Computed values

* low-density a-InGaZnO4 model with ρ = 4.75 g·cm⁻³, Zn atom (neighbours O at 1.94, 1.96, 2.00 and 2.21 Å; nearest metal Ga at 3.08 Å; 2.61 Å from the defect) at interstitial H (charge +1; as a hydroxyl; nearest metals Zn at 2.6 Å, In at 2.6 Å, In at 2.7 Å, Ga at 3.3 Å and Ga at 3.6 Å): r2SCAN ΔSCF (remark: not checked against measurements; a learned potential made the glass; includes a lasting rearrangement of the glass; without the cell's charged background, about 0.2 eV higher per unit of positive charge) ΔBE(Zn 2p) relative to the Zn mean in the defect-free film 0.40 eV